With PBE, we obtain for AuAg (space group No. 187) a length of lattice vector a of 2.936 Å and a c of 4.797 Å.